First-principles data

## Al3BP3Sb [P3m1, trigonal]
OFR2 results
volume: 20.1 Å³/atom

## AgZn2Ga [R3m, rhombohedral], applied [1-100]–[11-20] shear of +1.12%
N12 results
density of states within about 0.2 eV of the Fermi level: 0.281 states/eV per atom
mean Fermi velocity: 10.07 10⁵ m/s
energy relative to the unstrained cell: 0.184 meV/atom
shear stress: 0.248 GPa

## Au2SbAsS4 [P1], -1% biaxial strain in the (010) plane
HSEsol results
calculated smallest direct gap: 2.242 eV

## SrCaAl2 [Amm2, orthorhombic]
mBEEF results
remark: doubtful: it relaxed to a cell whose proportions differ from the given one's by over 8%
density of states within about 0.2 eV of the Fermi level: 0.559 states/eV per atom
mean Fermi velocity: 4.955 10⁵ m/s